At the r2SCAN+rVV10 level, an isolated slab with 6 metal-atom layers built from bulk ferroelectric Pca21 HfO₂ in the (100) orientation (polar axis c, 1×2 cell, bare, doped with 2 Sc for Hf and 1 O vacancy per 51 Å² cell, dopants in the outermost cation layer) (remark: not checked against measurements) shows a mean effective co-ordination number of scandium of 4.0, an avg. bond length (Sc) of 1.985 Å, a mean Bader charge q_B of scandium of 2.04 e, a nearest-neighbor Sc–Sc distance of 3.69 Å, a closest Sc-to-O-vacancy distance of 2.39 Å and a mean change in the vectors of bonds distant from the dopant sites of 0.01 Å.
At the HSE06 on r2SCAN geometries level, Ga_P at the In core of the 90° Shockley partial dislocation in indium(III) phosphide (space group No. 216) (Burgers vector 1/6⟨112⟩, line along ⟨110⟩, glide plane (111), core structure: glide set, with the double-period reconstruction, one defect per 16.7 Å of line) (remark: the same calculation in r2SCAN missed its lab check in Si; includes the potential of a charged line, which depends on the cell) shows a defect–dislocation binding energy at E_F = E_V + 0.82 eV, positive for attraction of 1.95 eV and a defect–dislocation binding energy at E_F = E_V + 1.35 eV, positive for attraction of 1.05 eV.
According to HSE06, an N vacancy near the heterointerface of Al₀.₅Ga₀.₅N grown pseudomorphically on GaN(0001) (3.5 Å into the Al0.5Ga0.5N from interface 1, the Ga face, (0001), of GaN against Al0.5Ga0.5N, at a site bonded to 2 Al + 2 Ga) (remark: one site in one model; one charge is only metastable; this method missed its lab check) has an E_t − E_v (+1/0), GaN of 3.32 eV, a conduction band minimum of GaN minus the (+1/0) charge transition level of -0.10 eV, an E_t − E_v (+1/0), Al₀.₅Ga₀.₅N of 3.60 eV, a conduction band minimum of Al₀.₅Ga₀.₅N minus the (+1/0) charge transition level of 0.55 eV, an E_t − E_v (0/-1), GaN of 3.58 eV and a conduction band minimum of GaN minus the (0/-1) charge transition level of -0.37 eV.
According to HSE06 on r2SCAN geometries, an O atom (of a hydroxyl; neighbours Ga at 1.84 Å (which has 4 O), Zn at 1.89 Å (4 O); H at 0.987 Å; 0.99 Å from the defect) at interstitial H (charge +1; as a hydroxyl; nearest metals Zn at 2.4 Å, Ga at 2.5 Å, Ga at 2.8 Å, Ga at 2.8 Å and Ga at 2.9 Å) in amorphous Ga-Zn oxide (Ga:Zn = 2:1) (remark: such values missed their lab check; a learned potential made the glass; includes a lasting rearrangement of the glass) has a ¹⁷O quadrupole coupling constant (C_Q) of 6.82 MHz and a quadrupole asymmetry parameter η of 0.72.
According to HSE06 on r2SCAN geometries, a Ga atom (with a share of the trapped electrons; neighbours O at 1.93, 2.03, 2.03 and 2.07 Å; nearest metal Ga at 2.60 Å; 1.21 Å from the defect) at an O vacancy with one H 3.7 Å away (charge -1; as H on metal; the missing O was bonded to 1 In, 1 Ga and 2 Zn; the metals nearest to the vacant site are Ga at 1.2 Å, Ga at 1.7 Å, Ga at 2.8 Å, Zn at 3.0 Å and In at 3.3 Å) in a-InGaZnO₄ (cooling rate 3 K/ps) (remark: such values missed their lab check; a learned potential made the glass; it may ionize in a larger cell; metals trap two of the electrons, and in HSE06 such forms are almost never as stable as charge +1; the sign means little, as η is near 1) has a NQCC C_Q for Ga-71 of -13.6 MHz and a quadrupole asymmetry parameter η of 0.89.
According to r2SCAN, an O atom (of a hydroxyl; neighbours In at 2.13 Å (which has 6 O), In at 2.29 Å (6 O), In at 2.31 Å (5 O); H at 0.989 Å; 0.99 Å from the defect) at interstitial H (charge +1; as a hydroxyl; nearest metals In at 2.3 Å, In at 2.6 Å, In at 2.7 Å, In at 2.7 Å and Ga at 3.0 Å) in a-InGaO (In:Ga = 2:1) (remark: such values missed their lab check; a learned potential made the glass; the sign means little, as η is near 1) has a ¹⁷O quadrupole coupling constant (C_Q) of -4.18 MHz and a quadrupole asymmetry parameter η of 0.96.
At the HSE06 on r2SCAN+rVV10 geometries level, antipolar orthorhombic (Pbca) HfO₂ doped with 6.25 cat.% In, charge-compensated by oxygen vacancies on 1.56% of the O sites (clamped to the polar phase's (111) plane at +2% biaxial strain, in its own lowest orientation, one quasi-random Hf30In2O63 cell) (remark: not checked against measurements) shows an energy relative to the polar orthorhombic Pca2_1 film of -4.7 meV per formula unit.
According to harmonic transition-state theory on rev-vdW-DF2, the reaction SiH3CH3* → CH3* + SiH3* on Si-terminated CoSi2(111) precovered with 0.7 iPr-dad per nm² (1.49 nm² cell, iPr-dad: 1,4-diisopropyl-1,4-diazabutadiene) (remark: this method missed its lab check on clean surfaces' barriers) has a log10 of the forward rate constant in s⁻¹ at 200 °C of -8.5, a log10 of the forward rate constant in s⁻¹ at 300 °C of -5.0, a log10 of the forward rate constant in s⁻¹ at 400 °C of -2.6, a common logarithm of the rate constant of the back reaction in s⁻¹ per site, at 300 °C and unit coverages of -10.2 and a log10 of the unblocked reaction probability per gas-surface encounter at 300 °C (no blocking by the layer) of -16.9.
According to TASK, interstitial H near the interface of amorphous La2O3 on amorphous SiO2 (4.0 Å into the amorphous La2O3 from interface 1, bonded to 1 O at charge +2, bonded to 2 La at charge -1) (remark: one site in one model; its depth differs with its charge; the same calculation in HSE06 missed its lab check) has a trap energy E_T − E_V for the +1/-1 transition, with respect to the a-La₂O₃ valence band of 2.65 eV.
At the PBE0-D3(BJ)/SMD//B3LYP-D4 level, OH⁻-induced splitting of Si(OSiH₃)F₂-OSiH₃ (SiO₂ model cluster) at its Si–O bond under aqueous conditions (1 further explicit water, etchant at 1 mol/L, associative path) (remark: this method missed its lab check; in ωB97M-V/SMD it lies below a neighboring minimum, so is no barrier from that side; with so few waters the separated reactants lie too high, so the etchant seems too reactive) shows a ΔG‡(TS1) vs. separated reactants (Si–O formation + H transfer, 25 °C) of 26.6 kJ/mol.
At the HSE06-D3(BJ)//r2SCAN+rVV10 level, the ligand transfer O* + CCl4 → O-CCl3* + Cl*, which hands Cl to a top Ga atom (originally bonded to 3 O) on adsorbate-free β-Ga₂O₃(010) (1.37 nm² cell) (remark: not checked against measurements; includes a rearrangement of the surface; the surface is metastable, as it has a lower form) shows a reaction energy referenced to the separated reactants of -3.12 eV.
At the LC-ωPBE-D3(BJ)/SMD//B3LYP-D4 level, the aqueous cleavage of the Si-N bond of SiF3-NHSiH3 (a cluster model of silicon nitride) by water (no further explicit waters, etchant at 1 mol/L, associative path) (remark: this method missed its lab check) shows a G_rel of the reactant complex (RC) at 25 °C, with the infinitely separated reactants set to zero of 18.6 kJ/mol, a ΔG‡(TS1) vs. separated reactants (Si–O formation + H transfer, 25 °C) of 101.5 kJ/mol, a Gibbs energy of the addition intermediate at 25 °C measured from the isolated reactants of -25.7 kJ/mol, a Gibbs free energy of TS2 (Si–N bond cleavage) relative to the separated reactants at 25 °C of -0.8 kJ/mol and a ΔG of the product complex vs. separated reactants (25 °C) of -16.6 kJ/mol.